First-principles data

| Compound | Space group | Case | Functional | Remark | Result |
|---|---|---|---|---|---|
| Zr2Al2Si2C5 | R-3m | neutral Si-on-Zr antisite, 33-atom cell | TASK | - | density of states within about 0.4 eV of the Fermi level 0.135 states/eV per atom |
| HfRhPtIn(100) slab | I4̄m2 | 6.3 Å thick | DFT-LDA | - | work function 4.2 eV |
| Cd₄ZnSTe₂Se₂ | C2 | - | HSEsol | - | calculated band gap 1.3 eV |
| YVN₂(112̄0) slab | P6₃/mmc | 7.7 Å thick | HSE06 hybrid DFT | doubtful | calculated band gap 0.0 eV |
| Hf2TiSnS8 | C2/m | sheet, 2 layers | rVV10 | - | hole mass (harmonic mean over directions) 0.343 m_e |
| La₂CuNiRu₂Ge₄ | C222 | - | r2SCAN+rVV10 | - | volume 18 Å³ per atom |
| MoNi₁₄Ga | P4/mmm | nickel-site platinum (site 1 of 5), on 1 of 28 sublattice sites | r2SCAN meta-GGA | - | lattice constant a 5.011 Å; lattice constant c 7.070 Å; mean distance from the doped site to its 12 nearest neighbours 2.535 Å; change in volume per atom 1.565 % |
| KScSe₂(112̄0) slab | R3̄m | 5.9 Å thick | HSE06 hybrid DFT | - | electron affinity 2.6 eV |
| ZrWMoN₂(010) slab | Cc | 7.8 Å thick | r2SCAN+SOC | doubtful: it includes the strain energy of another functional's geometry | surface energy 2.5 J/m² |
| HfPt3Se8 | P-3m1 | neutral Pt vacancy (site 2 of 2), 36-atom cell, from the pure elements | rev-vdW-DF2 | - | formation energy 2.7 eV |
| Ba₂CuZn | P6₃/mmc | copper-site iron, on 1 of 8 sublattice sites | r2SCAN+rVV10 | - | density of states within about 0.4 eV of the Fermi level 0.787 states/eV per atom; largest spin moment on one atom 2.940 μB |
| WMoS₃Se | Pmc2₁ | two-dimensional crystal, number of layers: 3 | HSE06+D3 | - | calculated band gap 1.4 eV |
| InGa₃Al₂As₆ | P1 | neutral missing arsenic atom (site 6 of 6), vs. pure elements, 24 atoms/cell | DFT (PBEsol) | - | formation energy 3.3 eV |
| Ti₅AlSn₂(100) slab | I4/mcm | 10.5 Å thick | DFT-LDA | - | work function 4.4 eV |
| silicon dioxide | C2/m | silicon-site aluminum (site 2 of 3), on 1 of 12 sublattice sites | MACE-MPA-0 (machine-learned potential) | - | substitution energy 1.1 eV |
| LiAgC₂(112̄0) slab | P6̄m2 | 9.4 Å thick | DFT (PBEsol) | - | surface energy 0.3 J/m² |
| B2 CoAl | Pm-3m | Si substituting for Al, 1 in 16 | r2SCAN meta-GGA | - | density of states within about 0.4 eV of the Fermi level 0.518 states/eV per atom |
| Cs4SSe | R-3m | - | MACE-MPA-0 (machine-learned potential) | - | elastic constant C44 8.91 GPa; Poisson's ratio (Hill average) 0.291; longitudinal speed of sound in a polycrystal 2.858 km/s; transverse speed of sound in a polycrystal 1.551 km/s; elastic Debye temperature 141.3 K |
| Hf2Ni4ZnIn | - | (10-10) film, about 7 Å thick, with Co for the outermost Ni | HSE06 hybrid DFT | - | density of states within about 0.2 eV of the Fermi level 0.418 states/eV per atom |
| BeZnTe₂(010) slab | Pmc2₁ | 14.3 Å thick | HSE03 | - | calculated band gap 2.4 eV |
| L12 TiPt₃ | Pm3̄m | titanium-site scandium, on 1 of 8 sublattice sites | HISS | doubtful | density of states within about 0.4 eV of the Fermi level 0.201 states/eV per atom |
| MgTaRuCo | F4̄3m | neutral cobalt antisite on the magnesium site, cell size N_atoms = 32 | PBEsol+DMFT | - | largest lasting moment of a d shell in the paramagnet 1.635 μB; largest instantaneous moment of a d shell 1.903 μB |
| Ba2LaNbO6 | P21/c | neutral Nb-on-La antisite, 40-atom cell | HISS | doubtful: the moment doesn't fit the electron count, so bands are partly filled on this k-mesh | calculated widest gap near the Fermi level 2.600 eV; calculated gap between filled and empty levels 0.000 eV; net spin moment of the cell 1.5 μB; largest spin moment on one atom 0.598 μB |
| HfGeTe | - | (100)-oriented film, approximately 10 Å thick, with Sn on the outermost Ge sites | HSEsol+SOC | doubtful | work function 4.4 eV |
| LaCe₂Fe₃Ge₉ | Fmm2 | - | PET-OMat-S (machine-learned potential) | - | bulk modulus 95 GPa |
| orthorhombic antiperovskite Ba₃GeO(001) slab | - | 14.9 Å thick | HSE06 hybrid DFT | - | electron affinity 1.3 eV |
| rock-salt yttrium monobismuthide | - | - | DFT-LDA | - | volume 29 Å³ per atom |
| La₆Sn₂Te₃S | P1̄ | lanthanum-site potassium (next to 2 S, 1 Sn and 3 Te), on 1 of 18 sublattice sites | r2SCAN meta-GGA | - | density of states within about 0.4 eV of the Fermi level 0.349 states/eV per atom |
| BeAg₂SnS₄ | I4̄2m | - | r2SCAN meta-GGA | - | hole mass (harmonic mean over directions) 0.388 m_e |
| TaPt₃S₄Se₄ | P3m1 | neutral missing selenium atom (site 4 of 4), cell size N_atoms = 36 | r2SCAN+D3(BJ) | - | density of states within about 0.4 eV of the Fermi level 0.302 states/eV per atom |
| RuCo₂Cu(100) slab | I4̄m2 | 5.3 Å thick | rMS-RPBEl | doubtful: it includes the strain energy of another functional's geometry | surface energy 2.3 J/m² |
| ZrTi2AgN | P4/mmm | Hf substituting for Zr, 25% Hf | OFR2 | - | density of states within about 0.4 eV of the Fermi level 0.767 states/eV per atom |